Simulation summary

Mg3YZn3 (P63/m), (0001) surface, 4.5 Å film by DFT (LDA) (remark: doubtful: it includes the strain energy of another functional's geometry) => surface energy per unit area 0.95 J/m^2
MoReS3Se (P2/m, #10), 2D sheet, 1-layer slab by r2SCAN+D3(BJ) => average distance from each atom to its closest neighbor 2.400 Å, height difference Δz between the highest and lowest atoms 3.263 Å, cell parameter a 3.157 Å, unit-cell parameter b 5.611 Å
ScNbCo4 (F-43m, #216), Vac_{Sc}^{0}, 24 atoms per supercell by vdW-DF-cx => DOS within ~0.4 eV of EF 1.335 states/eV per atom
iron(II) diphosphate (Fe2P2O7) (P21/c, #14), (0 1 0) surface, 4.9 Å thick film by DFT-HSE06 => electron affinity 3.02 eV